DFT results

[HSE06] AlN in Fm-3m, +1.5% uniaxial strain along [001]: volumetric mass density = 4.128 g cm⁻³, ⟨dNN⟩ = 2.007 Å, shortest Al–neighbor distance in the first coordination shell = 2.007 Å, distance from Al to its farthest first-shell neighbor = 2.046 Å, average strain perpendicular to the loading direction = -0.401 %; vs experimental value: unstrained AlN (phase not stated): density = 3.26 g/cm³ (298 K, hexagonal)
[HSE06] LiAlW₂O₈ in P3̄m1: volumetric mass density = 5.644 g cm⁻³, ⟨dNN⟩ = 1.821 Å, cell parameter a = 5.590 Å, lattice constant c = 5.757 Å, avg. NN distance at the Li site (20 neighbors) = 2.996 Å
[PBEsol] In₃CdBi in P2₁/m: volumetric mass density = 8.494 g cm⁻³, ⟨dNN⟩ = 3.174 Å, cell parameter a = 4.689 Å, lattice parameter b = 4.993 Å, lattice constant c = 11.34 Å, β angle of the conventional unit cell = 101.4 degrees
[r2SCAN] Ta₃VNi₂ in Fmm2: volumetric mass density = 13.31 g cm⁻³, ⟨dNN⟩ = 2.518 Å, cell parameter a = 4.778 Å, lattice parameter b = 8.644 Å, lattice constant c = 8.596 Å, avg. NN distance at the Ni site (10 neighbors) = 2.548 Å
[r2SCAN] TaPt in Pm-3m: volumetric mass density = 18.53 g cm⁻³, ⟨dNN⟩ = 2.797 Å, cell parameter a = 3.230 Å, avg. NN distance at the Pt site (8 neighbors) = 2.797 Å
[r2SCAN] Ag₁₂Sn₂BiAs in I4/mmm: volumetric mass density = 9.946 g cm⁻³, ⟨dNN⟩ = 2.954 Å, cell parameter a = 6.050 Å, lattice constant c = 16.57 Å, avg. NN distance at the As site (12 neighbors) = 2.972 Å
[PBEsol] SmAlH6 in R-3m: volumetric mass density = 4.485 g cm⁻³, ⟨dNN⟩ = 1.800 Å, cell parameter a = 6.238 Å, lattice constant c = 6.046 Å, avg. NN distance at the Sm site (12 neighbors) = 2.300 Å
[r2SCAN] La₅Pb₄ in C2/m: volumetric mass density = 8.189 g cm⁻³, ⟨dNN⟩ = 3.267 Å, cell parameter a = 12.20 Å, lattice parameter b = 4.867 Å, lattice constant c = 11.35 Å, β angle of the conventional unit cell = 113.6 degrees
[r²SCAN+rVV10] Re₂Se₃Te in P3m1: volumetric mass density = 9.287 g cm⁻³, ⟨dNN⟩ = 2.544 Å, cell parameter a = 3.437 Å, lattice constant c = 12.88 Å, avg. NN distance at the Re site (6 neighbors) = 2.561 Å
[HSE06+D3] C₁₀H₆I₂N₂O₄ in P1̄: volumetric mass density = 2.374 g cm⁻³, ⟨dNN⟩ = 1.238 Å, cell parameter a = 5.688 Å, lattice parameter b = 5.875 Å, lattice constant c = 10.18 Å, first-shell ⟨d⟩ at the I site = 2.066 Å
[r2SCAN] La₂RuGa₁₀ in I4/mmm: volumetric mass density = 7.063 g cm⁻³, ⟨dNN⟩ = 2.621 Å, cell parameter a = 4.328 Å, lattice constant c = 27.02 Å, avg. NN distance at the Ru site (8 neighbors) = 2.538 Å
[r²SCAN+rVV10] WVSTe₃ in P3m1: volumetric mass density = 7.564 g cm⁻³, ⟨dNN⟩ = 2.610 Å, cell parameter a = 3.471 Å, lattice constant c = 27.33 Å, avg. NN distance at the V site (6 neighbors) = 2.616 Å
[HSE06] BaSr₃Zr₄O₁₂ in P4̄2m: volumetric mass density = 5.637 g cm⁻³, ⟨dNN⟩ = 2.203 Å, cell parameter a = 5.809 Å, lattice constant c = 8.356 Å, avg. NN distance at the Ba site (4 neighbors) = 2.729 Å
[r2SCAN] La₃RhPd₂Ga₃ in P6̄2m: volumetric mass density = 8.106 g cm⁻³, ⟨dNN⟩ = 2.824 Å, cell parameter a = 7.238 Å, lattice constant c = 4.252 Å, avg. NN distance at the La site (13 neighbors) = 3.300 Å
[PBEsol] HfTaMn₂ in Cmmm: volumetric mass density = 13.51 g cm⁻³, ⟨dNN⟩ = 2.632 Å
[r2SCAN] Ca₂GeSe₄ in Cmmm: volumetric mass density = 3.992 g cm⁻³, ⟨dNN⟩ = 2.707 Å, cell parameter a = 8.540 Å, lattice parameter b = 11.69 Å, lattice constant c = 3.906 Å, avg. NN distance at the Ge site (6 neighbors) = 2.634 Å
[r2SCAN] Mg₂ZnAl in Amm2: volumetric mass density = 3.154 g cm⁻³, ⟨dNN⟩ = 2.722 Å, cell parameter a = 4.376 Å, lattice parameter b = 3.193 Å, lattice constant c = 10.62 Å, closest interatomic contact involving zinc = 2.603 Å
[r2SCAN] V₅W₃ in P4/mmm: volumetric mass density = 11.78 g cm⁻³, ⟨dNN⟩ = 2.638 Å, cell parameter a = 3.061 Å, lattice constant c = 12.13 Å, first-shell ⟨d⟩ at the V site = 2.794 Å
[r2SCAN] HfZr₃Si₂Ge₂ in Pm: volumetric mass density = 7.526 g cm⁻³, ⟨dNN⟩ = 2.638 Å, cell parameter a = 5.333 Å, lattice parameter b = 3.837 Å, lattice constant c = 7.047 Å, β angle of the conventional unit cell = 90.11 degrees
[r2SCAN] Ba2CdO3 in Pnma: volumetric mass density = 6.629 g cm⁻³, ⟨dNN⟩ = 2.417 Å, cell parameter a = 8.141 Å, lattice parameter b = 3.738 Å, lattice constant c = 14.32 Å, first-shell ⟨d⟩ at the O site = 2.276 Å
[rVV10] Co₂Ga₂Se₅ in P3̄m1: volumetric mass density = 5.590 g cm⁻³, ⟨dNN⟩ = 2.468 Å, cell parameter a = 3.777 Å, lattice constant c = 15.68 Å, avg. NN distance at the Co site (6 neighbors) = 2.542 Å
[r2SCAN] Ca₃Cu₇MgZn in R3̄m, R3̄m chemical order, 0% hetero-pairs: volumetric mass density = 5.358 g cm⁻³, ⟨dNN⟩ = 2.670 Å, cell parameter a = 5.293 Å, lattice constant c = 50.19 Å
[HSE06] K₂Ba₂SbBi in P4mm: volumetric mass density = 3.715 g cm⁻³, ⟨dNN⟩ = 3.462 Å, cell parameter a = 5.947 Å, lattice constant c = 8.639 Å, avg. NN distance at the Ba site (4 neighbors) = 3.494 Å
[HSE06+D3] As₄SO₇ in P1̄: volumetric mass density = 3.519 g cm⁻³, ⟨dNN⟩ = 1.749 Å, cell parameter a = 7.026 Å, lattice parameter b = 7.287 Å, lattice constant c = 8.622 Å, first-shell ⟨d⟩ at the As site = 1.766 Å